DFT results

Compound; Symmetry; Case; Theory; Remark; Result
amorphous In-Ga-Zn-O (In:Ga:Zn = 3:2:1); -; "O atom (bonded to 1 In and 2 Ga; 2.77 Å from the defect) at an O vacancy (charge 0; the missing O was bonded to 2 In and 1 Ga; nearest metals In at 1.7 Å, In at 1.9 Å, Ga at 2.6 Å, Ga at 3.1 Å and Ga at 3.4 Å)"; r2SCAN meta-GGA; "not checked against measurements; a learned potential made the glass; with the core hole its sign may differ"; "initial-state O 1s binding-energy shift (relative to its element's mean in the defect-free film) 0.56 eV; initial-state O 1s binding-energy shift (relative to the same atom without the defect) 0.03 eV"
bare (100) surface of TiN; -; ordered monolayer of the phosphonic acid C11H23O3P (R-PO(OH)2 → RPO3H* + ½ H2, R = undec-10-enyl); optB88-vdW on rev-vdW-DF2 geometries; this kind of calculation missed its lab check; packing density with the lowest energy per molecule (out of 3.2, 3.74 and 4.48) 3.74 molecules/nm²
rutile TiO2; P42/mnm; vacancy of O, net spin 0 μB at charge +2 and 1 μB at charge +1; HSE06 hybrid DFT; "depends on the cell's size; from an extrapolated curve; such barriers missed their lab check, and real ones can be far lower"; "classical capture barrier from the configuration-coordinate curves (electron capture at charge +2) 0.07 eV; Marcus capture barrier (electron capture at charge +2) 0.07 eV"
4H-silicon carbide; -; complex formed by Ga on the Si site and the C self-interstitial, 4H polytype, charge 0, spin 1/2, on the quasi-cubic site of Si, about Cs symmetry, nucleus: Si with 5 C at 1.84 to 1.98 Å, 1.97 Å from the atom with the most spin; PBEsol on HSE06 geometries; -; net spin on the atom (in its Voronoi cell) 0.052 electrons